Compound & System & Theory & Remark & Infrared intensity (per cell, field normal to the surface) [km/mol] \\
\hline
amorphous SiO2 with 4.1 OH per nm² & band of the Si-O stretch of OH bonded to Si (mixed with the motion of the slab's own bonds; Si-O stretch of O bonded to Mo and Si; the higher in wavenumber of 2 such; 4 modes per cell) at the reacting site after the step O-H* + O-MoOCl3* → (O)2MoOCl2* + HCl (earlier: MoOCl4 binds at O-H and loses Cl as HCl), 1.5 nm² cell & rev-vdW-DF2 & not checked against measurements; one small patch, and a learned potential made the glass; the product may have lower forms & 210 \\